First-principles data

Crystal  Symmetry  Functional  Remark  Result
D03 GaFe<sub>3</sub>  -  MACE-MPA-0 (machine-learned potential)  without LO-TO splitting  highest Γ-point phonon frequency 235 1/cm
AlIn<sub>4</sub>N<sub>4</sub>As  Imm2, No. 44  DFT-PBEsol  -  calculated band gap E<sub>g</sub> 0.00 eV
AlGaPtRu  F-43m, No. 216  HISS  -  elastic stiffness constant C<sub>44</sub> 113.2 GPa; Poisson's ratio from the Hill-averaged bulk and shear moduli 0.311; speed of sound (longitudinal, polycrystalline) 5.544 km/s; polycrystalline transverse sound velocity 2.905 km/s; Debye temperature (elastic) 406.4 K
Sn<sub>2</sub>GaAuBa  I4mm, No. 107  DFT-PBEsol  -  calculated band gap E<sub>g</sub> 0.00 eV